formula	space group	functional	remark	mixing energy relative to V<sub>2</sub>Te<sub>3</sub> and Cr<sub>2</sub>Te<sub>3</sub> in the R-3 structure [meV atom⁻¹]
VCrTe<sub>3</sub>	R-3, no. 148	DFT (PBE)	doubtful: the cell and its end members may not have kept one structure	21.52